First-principles data

[r2SCAN] Tl2HgSnS4 (I-42m) (remark: the crystal is unstable): −ΔE_rxn for O2 uptake = 4.10 eV per molecule
[r2SCAN] cesium hydrogen sulfate (P1): formation energy from the elements = -1.67 eV atom⁻¹; vs expt.: CsHSO4 (P21/c): formation enthalpy -1158.1 kJ/mol (298 K)